Computed values

r²SCAN run on SrPtIn6 (space group P4/mmm), (001) surface, ending in half a plane of Sr over In finished: displacement of surface strontium atoms away from the middle of the slab = -0.59 Å
r2SCAN+rVV10 run on (001)-oriented K₂OsCOBr₅ surface (space group Pnma, No. 62), O termination above Br, C, Br, Br and 2 K finished: filled surface-state level above Ev = 0.15 eV, isotropic surface stress f (tensile positive) = 0.0 N/m
r2SCAN with HSE06 band edges run on Bi₆HfO₈(PO₄)₂ (space group C2, No. 5), Bi-on-Hf antisite (Bi_{Hf}) finished: E_ZPL (hole capture, initial charge -3) = 3.89 eV, Franck–Condon relaxation energy on hole trapping by the -3 charge state = 0.83 eV, average vibrational quantum for hole capture by a center of charge -3 = 44 meV, classical energy barrier for hole capture by multiphonon emission at charge -3 = 2.79 eV, photoluminescence peak energy for radiative recombination of a valence-band hole with the defect in charge state -3 = 3.05 eV, emission FWHM at 300 K for hole capture in charge state -3 = 0.54 eV
r2SCAN+rVV10 with HSE06 band edges run on HgZnSe2 (space group I-42d), Se on Zn's site, in the growth that favours it most (remark: further charges may be stable) finished: formation energy at the VBM for charge state +2 = 0.90 eV, formation energy at the VBM for charge state +1 = 1.12 eV, formation energy at the VBM for charge state 0 = 1.53 eV